phosphorus incorporated on the nickel sublattice at the Σ5 (210) symmetric tilt grain boundary about [001] in CsCl-type NiAl, solute coverage 1.36 atoms/nm² / RPBE (remark: not checked against measurements) / segregation energy from the same sort of site in bulk NiAl (negative if bound) (most stable site) -1.26 eV